When NaAg2BiBrCl5 [P1] is calculated with r2SCAN+rVV10 (remark: doubtful: it includes the strain energy of another functional's geometry), the energy of mixing ΔE_mix (reference states: NaAg2BiBr6 and NaAg2BiCl6, both in space group R3) is 1.910 meV/atom.